Simulation summary

compound & symmetry & theory & formation energy per atom [eV/atom] \\
\hline
Pu3O4Te & P4/mmm & r²SCAN & -3.2 \\